{"formula": "Rb2LiAlH6", "sg": "P-3m1", "xc": "TASK", "electron band mass [m_e]": 0.49}